Simulation summary

crystal, space group, case, functional, remark, result
amorphous HfO₂ with a surface OH density of 6.7 nm⁻², -, "C atom (in C7H12HfNO; bonded to 3 H and N; one of 2 alike) of the adsorbed product of the step O-Hf(C5H5)(NMe2)2* + H2O → O-Hf(C5H5)(NMe2)(OH)* + HNMe2 (earlier: HfCp(NMe2)3 binds at O-H and loses NMe2 as HNMe2), adsorption density 0.84 nm⁻²", r²SCAN ΔSCF on r²SCAN+rVV10 geometries, "its lab check passed, but had no case like this; one small patch, and a learned potential made the glass; the product may have lower forms", "C 1s binding energy (referenced to the vacuum level of the adsorbate-free surface, calibrated to one measured line) 290.06 eV"
w-aluminum nitride, -, "Pd substituting for Al (Pd_Al), charge -2, spin 1/2, about Cs symmetry, nucleus: Al with 4 N at 1.81 to 1.91 Å, 3.2 Å from the atom with the most spin", PBEsol on HSE06 geometries, -, e²qQ/h of ²⁷Al -6.17 MHz; Voronoi spin population of the atom 0.003 electrons
gas-phase protonolysis VOCl₃ + (CH₃)₂NNH₂ → VO(CH₃N(CH₃)NH)Cl₂ + HCl, -, -, PBE0-D3(BJ)//ωB97X-D3(BJ), the same calculation in ωB97M-V missed its lab check on activation energies, "enthalpy of activation at 298 K (singlet pathway, from separated reactants) -20.0 kJ mol⁻¹"
titanium monosilicide, Pnma, "interstitial Ta diffusion, a > c > b", r²SCAN, -, Bader charge on Ta at the saddle point -0.18 e; m_Ta at the TS 0 μ_B; relaxation volume at the saddle point 28.0 Å3; shortest Ta–Ti separation in the transition-state geometry 2.14 angstrom; shortest Ta–Si separation in the transition-state geometry 2.43 angstrom
SiO₂/Si₀.₅Ge₀.₅(001) system with the in-plane lattice parameter fixed to that of Si, -, O atom (bonded to 2 Si at 1.62 to 1.64 Å with an angle of 132°; 3.1 Å from the defect's centre; 2.9 Å into the amorphous SiO2 from the interface) at an O vacancy (charge 0; 0.2 Å into the Si0.5Ge0.5 from the interface) in a stack, PBEsol ΔSCF on HSE06 geometries, atoms' shifts narrowly missed their lab check; one small model of the interface; the alloy is an ordered stand-in, "O 1s core-electron binding energy shift (ΔCEBE), zeroed at the interior average of the amorphous SiO₂ film without the defect -0.16 eV; initial-state O 1s CLS vs. the mean line of the defect-free a-SiO₂ interior 0.08 eV; total minus initial-state O 1s BE shift, both measured from the mean line inside the amorphous SiO₂ with the defect absent -0.24 eV"
Nb3Al, Pm-3n, "free-standing 1.09 nm thick (111) film, 15 atomic layers, both faces Al-terminated", r²SCAN, -, "g(EF), electronic density of states per atom at the Fermi level 0.803 states/(eV atom)"
alpha-quartz silica, P3₂21, "P substituting for Si adjacent to Zr substituting for Si (P_Si–Zr_Si), charge 0, spin 1/2, about C1 symmetry, nucleus: O with 1 P at 1.58 Å and 1 Zr at 1.99 Å, 1.58 Å from the atom with the most spin", HSE, this charge is never the stable one, ¹⁷O HFC principal value Aii (lowest in magnitude) -6.68 MHz; principal component of A(¹⁷O) with the second-largest magnitude -6.94 MHz; ¹⁷O principal hyperfine coupling constant (largest in magnitude) -17.0 MHz; core spin-polarisation contribution to A_iso(¹⁷O) 2.06 MHz
titanium interstitial in amorphous Ta₄N₅, -, "largest-void insertion with ionic relaxation, mean of the per-site values", r²SCAN, "not checked against measurements; a learned potential made the glass; an estimate, as the glass settled further at some sites", solution energy relative to bulk Ti -1.48 eV